First-principles data

We ran r2SCAN+rVV10 on Pr-doped m-HfO2 (P21/c), 6.25 cat% Pr, with 1.56% compensating O vacancies (stress-free, one quasi-random Hf30Pr2O63 cell) and found that its mean Bader charge on Pr atoms is 2.21 e, its mean Bader charge on Hf atoms is 2.72 e and its mean Bader charge on O atoms is -1.36 e. We ran r2SCAN+rVV10 on Pr-doped m-HfO2 (P21/c), 12.5 cat% Pr, with 3.12% compensating O vacancies (stress-free, one quasi-random Hf28Pr4O62 cell) and found that its mean Bader charge on Pr atoms is 2.21 e, its mean Bader charge on Hf atoms is 2.71 e and its mean Bader charge on O atoms is -1.37 e.